First-principles data

MgZnCl4 in C2/m by LDA (remark: doubtful) => hole mass (harmonic mean over directions) 1.295 m_e
AlIn3P2As2 in Fmm2 by r²SCAN => hole mass (harmonic mean over directions) 0.179 m_e
Li2BaMgP2O8 in P-3 by GGA-PBEsol (remark: doubtful) => hole mass (harmonic mean over directions) 3.024 m_e
Mg5HgSSe5 in Cm by GGA-PBE (remark: doubtful) => hole mass (harmonic mean over directions) 0.866 m_e